Computed values

| Formula | Symmetry | Case | Functional | Remark | Highest optical phonon frequency at Γ [1/cm] |
|---|---|---|---|---|---|
| Nb2Se5 | Cmmm | - | GGA-PBE | without LO-TO splitting | 232 |
| EuH2 | Fm-3m | - | r²SCAN | without LO-TO splitting | 960 |
| CuIrAl | Pmmm, No. 47 | - | PET-OMat-S (machine-learned potential) | without LO-TO splitting | 391 |
| CdZnSeTe | R3m, No. 160 | in the unit cell of MgZnSeTe | GGA-PBEsol | without LO-TO splitting | 217 |
| LiTa3O8 | Pmmn, No. 59 | - | SevenNet-l3i5 (machine-learned potential) | without LO-TO splitting | 977 |
| cubic SrTaO3 | - | - | r²SCAN | without LO-TO splitting | 631 |
| TaVO5 | I4mm | - | PET-MAD-S 1.6 (machine-learned potential) | without LO-TO splitting | 1011 |
| ScSbSe2Te | - | free-standing 2D crystal, under an in-plane biaxial strain of +1% | GGA-PBE | without LO-TO splitting | 244 |
| Ti4HCl | P2/m, No. 10 | - | PET-OMat-S (machine-learned potential) | without LO-TO splitting | 858 |
| Zr2S3Se | P3m1, No. 156 | - | r2SCAN+rVV10 | without LO-TO splitting | 341 |
| TaWMoAl | F-43m, No. 216 | - | GGA-PBE | without LO-TO splitting | 309 |
| Ge3Si | C2/m, No. 12 | -1% (001) biaxial strain | GFN1-xTB (tight binding) | without LO-TO splitting | 438 |
| Ca3HfTiO7 | I4mm, No. 107 | - | MACE-MPA-0 (machine-learned potential) | without LO-TO splitting | 764 |
| CoNiAl2 | P4/mmm, No. 123 | at 4 gigapascals | MEAM (force field) | doubtful: it relaxed to a cell whose proportions differ from the given one's by over 8%; without LO-TO splitting | 454 |
| chalcopyrite silver aluminium diselenide | - | -1.5% (110) biaxial strain | GGA-PBE | without LO-TO splitting | 351 |
| NaAgTe | P4/nmm | - | r²SCAN | without LO-TO splitting | 142 |
| BaAl4 | I4/mmm | at 4 GPa | GGA-PBEsol | without LO-TO splitting | 374 |
| B2 AlRu | - | - | GGA-PBE | without LO-TO splitting | 308 |
| B2NP | R3m, No. 160 | - | r²SCAN | without LO-TO splitting | 987 |
| PtHgO2 | P2_1/c, No. 14 | - | SevenNet-0 (machine-learned potential) | doubtful: it relaxed to a cell whose proportions differ from the given one's by over 8%; without LO-TO splitting | 532 |
| Sb2SSeTe | R3m, No. 160 | +1.5% (0001) biaxial strain, out-of-plane dimension fixed | PBE+D3(BJ) | without LO-TO splitting | 222 |
| GaAl3O6 | R3, No. 146 | -1.5% (0001) biaxial strain | DFT-LDA | without LO-TO splitting | 758 |
| beta-Sn3N4 | P63/m | - | PET-OMAD-S (machine-learned potential) | without LO-TO splitting | 755 |
| cubic cesium cadmium trichloride | - | - | GGA-PBEsol | without LO-TO splitting | 234 |